Calculated properties

Calculations on Si2SeS3 (space group Cm) with r²SCAN yield a valence band edge slope dE_v/dT at 300 K with fixed lattice parameters of 0.20 meV/K, a zero-point shift ΔE_VBM without lattice expansion of 75 meV and a valence band edge shift at 300 K (fixed lattice) of 113 meV.